{"compound": "tetragonal Cs₂InF₅", "space_group": "P4/mmm", "system": "under biaxial strain of +0.75% in the (001) plane", "method": "HSE06", "a-axis length [Å]": 6.816, "c-axis lattice parameter [Å]": 4.254, "ρ_calc [g/cc]": 3.997, "mean nearest-neighbor separation [Å]": 2.362, "shortest Cs–X distance (X in the first shell) [Å]": 3.233, "longest Cs–X distance (X = first-shell neighbor) [Å]": 3.408}
{"compound": "cubic MoO₂", "space_group": "Pa3̄", "method": "HSE06", "calculated band gap [eV]": 0.00}
{"compound": "monoclinic Nb₁₂WO₃₃", "system": "under biaxial strain of -1% in the (100) plane", "method": "HSE06", "longest Nb–X distance (X = first-shell neighbor) [Å]": 2.281, "lattice strain perpendicular to the (100) planes [%]": 1.103}
{"compound": "Rb2FeBr5", "space_group": "I4mm", "method": "PET-OMat-S (machine-learned potential)", "remark": "not the ground state", "ΔE_f [eV atom⁻¹]": -1.27}
{"compound": "cubic Ir₇Sn", "space_group": "Fm3̄m", "system": "uniaxially strained by +1.6% along [110]", "method": "HSE06", "calculated band gap [eV]": 0.00}
{"compound": "monoclinic Na₂CaHfTe₄", "space_group": "P2/m", "system": "under biaxial strain of -1% in the (010) plane", "method": "r2SCAN+D3(BJ)-ATM", "calculated band gap [eV]": 0.57}
{"compound": "trigonal Ta₃TiC₂Pb₂", "space_group": "P3m1", "system": "using the Ta₃TiC₂Ge₂ cell parameters", "method": "PBEsol", "C33 [GPa]": 496.6, "C44 [GPa]": 202.7, "ν_H": 0.308, "v_L (polycrystal) [km/s]": 5.686, "transverse wave speed c_T in a polycrystalline solid [km/s]": 2.993, "Θ_D (elastic) [K]": 416.5}
{"compound": "orthorhombic Pd₄Ag₂Au₃", "space_group": "Immm", "method": "PET-MAD-S 1.6 (machine-learned potential)", "remark": "without LO-TO splitting", "highest-frequency Γ mode without LO–TO splitting [cm⁻¹]": 166}
{"compound": "HfZr3Sb2As2", "space_group": "P3m1", "method": "HSEsol", "V/N [Å³/atom]": 21.4}
{"compound": "tetragonal MnPt₃Ni₁₂", "space_group": "P4/mmm", "method": "PET-OMat-S (machine-learned potential)", "remark": "without LO-TO splitting", "highest-frequency Γ mode without LO–TO splitting [cm⁻¹]": 271}
{"compound": "cubic NO2", "space_group": "Im-3", "method": "rev-vdW-DF2", "C44 [GPa]": 5.84, "ν_H": 0.223}
{"compound": "orthorhombic CaIrPb₂", "space_group": "Cmcm", "system": "under biaxial strain of +1% in the (001) plane", "method": "PBEsol", "V/N [Å³/atom]": 23.9}
{"compound": "orthorhombic Au₄MnGa", "space_group": "Cmmm", "method": "PBEsol+DMFT", "calculated band gap [eV]": 0.00}
{"compound": "NiCu6Zn", "space_group": "P4/mmm", "system": "+1.5% biaxial strain in the (001) plane", "method": "optPBE-vdW", "V/N [Å³/atom]": 12.3}
{"compound": "MoWCr10", "space_group": "P-1", "method": "r²SCAN", "ΔE_f [eV atom⁻¹]": 0.27}
{"compound": "monoclinic Mg₅HgO₆", "space_group": "C2/m", "method": "r²SCAN", "ΔE_f [eV atom⁻¹]": -2.48}
{"compound": "monoclinic C₅H₁₃Cl₃N₂Cd", "space_group": "P2₁", "method": "rVV10", "wavenumber of the lowest-lying optical phonon at the Brillouin zone centre (negative if imaginary) [cm⁻¹]": 27.24}
{"compound": "ZnIn2PbAs4", "space_group": "I-42m", "method": "LDA", "V/N [Å³/atom]": 26.3}
{"compound": "Na5BiO5", "space_group": "C2/m", "system": "on the lattice of Ag5BiO5", "method": "r²SCAN", "mean nearest-neighbor separation [Å]": 2.188, "first-shell ⟨d⟩ at the Na site [Å]": 2.327}
{"compound": "PdFe15", "space_group": "Pm-3m", "method": "r²SCAN", "electronic DOS in a window of about ±0.4 eV centered on the Fermi energy [states/eV per atom]": 0.676, "electron spin polarization in an energy window around E_F [%]": -61.27, "maximum local spin moment [μ_B]": 2.824}
{"compound": "tetragonal Hf₂Rh", "space_group": "I4/mmm", "method": "HSE06", "calculated band gap [eV]": 0.00, "measured": "Hf2Rh (Ti2Ni type, Fd-3m): band gap = 0 eV (a metal, no gap)"}
{"compound": "hexagonal RbFeI₃", "space_group": "P6₃/mmc", "system": "all spins aligned parallel", "method": "LDA (VWN)", "electronic DOS in a window of about ±0.4 eV centered on the Fermi energy [states/eV per atom]": 0.715, "electron spin polarization in an energy window around E_F [%]": -88.52, "maximum local spin moment [μ_B]": 3.342}
{"compound": "cubic WTlCl₆", "space_group": "F4̄3m", "method": "PBEsol", "remark": "without LO-TO splitting", "highest-frequency Γ mode without LO–TO splitting [cm⁻¹]": 381}
{"compound": "hexagonal LaLi₃Al₂", "space_group": "P6/mmm", "method": "HSE12s", "remark": "doubtful: the cell is unstable against strain in DFT", "C11 [GPa]": 7.69, "C12 [GPa]": 93.28, "C13 [GPa]": 10.06, "C33 [GPa]": 72.29, "C44 [GPa]": 28.98}